Formula	Space group	Case	Method	Orientationally averaged effective hole mass (harmonic average) [mₑ]
Mg$_{3}$Zn$_{2}$O$_{5}$	R-3m, no. 166	-1.5% biaxial strain in the (0001) plane	DFT-r2SCAN	1.208